Calculated properties

diamond (carbon), F interstitial, charge +1 by r²SCAN (remark: rough, as an atom is too loosely held to be harmonic) => on-site force constant of F (softest direction) 5.2 eV/Å², on-site force constant of F (intermediate direction) 23.0 eV/Å², on-site force constant of F (stiffest direction) 96.1 eV/Å²
monoclinic hafnia in P2_1/c, F atom occupying an O lattice site, threefold O site, charge +1 by r²SCAN => on-site force constant of F (softest direction) 3.2 eV/Å², on-site force constant of F (intermediate direction) 8.9 eV/Å², on-site force constant of F (stiffest direction) 15.8 eV/Å²